Simulation summary

Compound & Space group & System & Functional & Remark & Result \\
\hline
MgSnP2 & I-42d, tetragonal & neutral magnesium monovacancy, 32-atom host supercell & r²SCAN & - & total magnetization of the cell 1.921 Bohr magnetons; maximum atom-resolved spin moment 0.200 Bohr magnetons \\
GaAlN2 & P3m1, trigonal & neutral aluminum monovacancy, 36-atom host supercell & PW91 & - & total magnetization of the cell 3 Bohr magnetons; maximum atom-resolved spin moment 0.672 Bohr magnetons \\
MgZn3O4 & P3m1 & neutral Mg vacancy (site 2 of 2), 48-atom cell & r²SCAN & doubtful: the moment doesn't fit the electron count, so bands are partly filled on this k-mesh & total magnetization of the cell 1.75 Bohr magnetons; maximum atom-resolved spin moment 0.307 Bohr magnetons \\
TiSiC2 & R3m, rhombohedral & indium on the silicon site, substituted fraction x = 1/7 & HSE03 & doubtful & total magnetization of the cell 1 Bohr magnetons \\
Hf2TiS6 & P-3m1 & In substituting for Hf, 25% In & r2SCAN+D3(BJ) & doubtful & total magnetization of the cell 0.168 Bohr magnetons; maximum atom-resolved spin moment 0.034 Bohr magnetons \\
ScAlO3 perovskite & - & hafnium on the scandium site, dopant: Hf, 25% & HSE06 & doubtful & total magnetization of the cell 0.000 Bohr magnetons; maximum atom-resolved spin moment 0.001 Bohr magnetons \\
ZrSnSe4 & P-3m1, trigonal & bismuth on the tin site, substituted fraction x = 1/4 & r2SCAN+D3(BJ) & doubtful: the moment doesn't fit the electron count, so bands are partly filled on this k-mesh & total magnetization of the cell 0.557 Bohr magnetons; maximum atom-resolved spin moment 0.047 Bohr magnetons \\
Mo2Se3Te & P3m1, trigonal & indium on the molybdenum site (next to 3 Se and 3 Te), substituted fraction x = 1/8 & PBE+D3(BJ) & doubtful & total magnetization of the cell 0.352 Bohr magnetons; maximum atom-resolved spin moment 0.069 Bohr magnetons \\
wolframite NiWO4 & - & neutral nickel monovacancy, 24-atom host supercell & LDA & not the ground state & total magnetization of the cell 4 Bohr magnetons; maximum atom-resolved spin moment 1.171 Bohr magnetons \\
ZnSiN2 & P3m1, trigonal & germanium on the nitrogen site (next to 3 Si and 1 Zn), substituted fraction x = 1/18 & GGA-PBE & doubtful & total magnetization of the cell 0.279 Bohr magnetons; maximum atom-resolved spin moment 0.021 Bohr magnetons \\
Al4SnO8 & C2/m, monoclinic & neutral aluminum monovacancy (4-fold site), 26-atom host supercell & revPBE & - & total magnetization of the cell 3 Bohr magnetons; maximum atom-resolved spin moment 0.534 Bohr magnetons \\
Ge2Si5 & Imm2, orthorhombic & neutral interstitial copper atom, 28-atom host supercell & SCAN & doubtful & total magnetization of the cell 0.104 Bohr magnetons; maximum atom-resolved spin moment 0.017 Bohr magnetons \\
CuPt-type InGaAs2 & - & neutral arsenic-on-indium antisite defect, 28-atom host supercell & r²SCAN & doubtful & total magnetization of the cell 0.249 Bohr magnetons; maximum atom-resolved spin moment 0.055 Bohr magnetons \\
Ga3AlO6 & R3, rhombohedral & zinc on the gallium site (site 1 of 3), substituted fraction x = 1/12 & r2SCAN+D3(BJ) & - & total magnetization of the cell 1 Bohr magnetons; maximum atom-resolved spin moment 0.134 Bohr magnetons \\
InGaZnO4 & R3m & neutral Zn-on-Ga antisite, 28-atom cell & GGA-PBE & doubtful: the moment doesn't fit the electron count, so bands are partly filled on this k-mesh & total magnetization of the cell 0.865 Bohr magnetons; maximum atom-resolved spin moment 0.201 Bohr magnetons \\
PbBr2 & - & antimony on the lead site in a sheet, dopant: Sb, 6.25% & GGA-PBE & - & total magnetization of the cell 1 Bohr magnetons; maximum atom-resolved spin moment 0.219 Bohr magnetons \\
Cs2PtC2 & P-3m1 & Au substituting for Pt, 1 in 6 & LAK & doubtful & total magnetization of the cell 0.993 Bohr magnetons \\
B2 ScRh & Pm-3m & neutral Rh vacancy, 32-atom cell & LDA (VWN) & doubtful & total magnetization of the cell 0.000 Bohr magnetons; maximum atom-resolved spin moment 0.000 Bohr magnetons \\
CdMgS2 & P3m1, trigonal & silver on the cadmium site, substituted fraction x = 1/9 & GGA-PBE & doubtful: the moment doesn't fit the electron count, so bands are partly filled on this k-mesh & total magnetization of the cell 0.781 Bohr magnetons; maximum atom-resolved spin moment 0.163 Bohr magnetons \\
cubic SrTiO3 & - & neutral titanium-on-strontium antisite defect, 40-atom host supercell & GGA-PBEsol & - & total magnetization of the cell 1.983 Bohr magnetons; maximum atom-resolved spin moment 1.412 Bohr magnetons \\
BaSrTi2O6 & I4mm, tetragonal & neutral titanium monovacancy, 30-atom host supercell & GGA-PBEsol & doubtful: the moment doesn't fit the electron count, so bands are partly filled on this k-mesh & total magnetization of the cell 3.758 Bohr magnetons; maximum atom-resolved spin moment 0.459 Bohr magnetons \\
Cs2LiInCl6 & Fm-3m, cubic & oxygen on the chlorine site, dopant: O, 16.7% & rev-vdW-DF2 & - & total magnetization of the cell 1 Bohr magnetons; maximum atom-resolved spin moment 0.615 Bohr magnetons \\
ilmenite-type ZnGeO3 & R-3, rhombohedral & neutral zinc-on-germanium antisite defect, 40-atom host supercell & GGA-PBE & doubtful & total magnetization of the cell 2 Bohr magnetons \\
ZrNbCN & P4/mmm, tetragonal & vanadium on the zirconium site, dopant: V, 25% & r²SCAN & doubtful & total magnetization of the cell 1.129 Bohr magnetons; maximum atom-resolved spin moment 1.264 Bohr magnetons \\
L12 Pt3Ni & Pm-3m & neutral Pt-on-Ni antisite, 32-atom cell & GGA-PBE & doubtful & total magnetization of the cell 1.833 Bohr magnetons \\
wurtzite AlSb & P6_3mc, hexagonal & germanium on the aluminum site, dopant: Ge, 5.56% & GGA-PBE & doubtful & total magnetization of the cell 0.178 Bohr magnetons; maximum atom-resolved spin moment 0.017 Bohr magnetons \\
zincblende GeC & F-43m, cubic & arsenic on the carbon site, substituted fraction x = 1/16 & GGA-PBE & doubtful & total magnetization of the cell 0.343 Bohr magnetons; maximum atom-resolved spin moment 0.003 Bohr magnetons \\
Mg2SnGeO6 & R3 & Bi substituting for Ge, 1 in 4 & mBJ & - & total magnetization of the cell 1 Bohr magnetons; maximum atom-resolved spin moment 0.189 Bohr magnetons \\
LaAlTa2O8 & C2, monoclinic & neutral tantalum monovacancy (6-fold site), 36-atom host supercell & GGA-PBE & doubtful: the cell isn't fully relaxed & total magnetization of the cell 0.999 Bohr magnetons; maximum atom-resolved spin moment 0.130 Bohr magnetons \\
Li6MgCl8 Suzuki phase & - & neutral chlorine monovacancy (6-fold site), 30-atom host supercell & GGA-PBEsol & - & total magnetization of the cell 1 Bohr magnetons; maximum atom-resolved spin moment 0.015 Bohr magnetons \\
TaNb2VO10 & Pm, monoclinic & nitrogen on the oxygen site (site 3 of 10), dopant: N, 5% & GGA-PBE & - & total magnetization of the cell 0.943 Bohr magnetons; maximum atom-resolved spin moment 0.680 Bohr magnetons \\
CrBO3 & R-3c, rhombohedral & neutral chromium monovacancy, 40-atom host supercell & GGA-PBEsol & - & total magnetization of the cell 18 Bohr magnetons; maximum atom-resolved spin moment 2.712 Bohr magnetons \\